clean Si(001)-2×1, band of the scissor of PH2 bonded to Si (one mode per cell) at the reacting site after the step PH3(g) → PH2* + H* (at the two atoms of one dimer (bare Si and bare C)), 2.4 nm² cell
functional: r²SCAN+rVV10
remark: the product may have lower forms
band position (harmonic approximation): 1073 1/cm
harmonic freq. (deuterated, H → D): 772 1/cm

a-SiO2 (4.1 OH/nm²), band of the symmetric C-H stretch of CH3 bonded to N (2 modes per cell) at the reacting site before the step O-H* + O-SiMe2(NMe2)* → (O)2SiMe2* + HNMe2 (earlier: SiMe2(NMe2)2 binds at O-H and loses NMe2 as HNMe2), supercell cross-section 1.5 nm²
functional: r²SCAN+rVV10
remark: such values missed their lab check in r2SCAN+rVV10; one small patch, and a learned potential made the glass
intensity-weighted harmonic frequency ΣI_iω_i/ΣI_i: 2959 1/cm
ν_anh (Morse estimate): 2787 1/cm
harmonic freq. (deuterated, H → D): 2133 1/cm